Simulation summary

compound & symmetry & case & functional & ħω_p (Drude) [eV] \\
\hline
IrScSi & #62 & - & r²SCAN, from the optical spectrum & 1.92 \\
ThZn$_{2}$ & #191 & - & r²SCAN, from the optical spectrum & 4.70 \\
Se$_{4}$Zr$_{3}$ & #65 & - & r²SCAN, from the optical spectrum & 4.58 \\
Ba$_{4}$LiO$_{3}$ & #166 & - & r²SCAN, from the optical spectrum & 2.66 \\
Ga$_{3}$ScZn$_{2}$ & #99 & - & r²SCAN, from the optical spectrum & 5.25 \\
Na2Sr2Hg & I4/mmm & - & r²SCAN, from the optical spectrum & 3.56 \\
Bi$_{2}$Li$_{3}$Pd$_{2}$ & #160 & wavelength: 633, thickness: 10 & PBEsol, from the optical spectrum & 5.91 \\
Ga$_{2}$Y & #191 & - & r²SCAN+rVV10, from the optical spectrum & 4.82 \\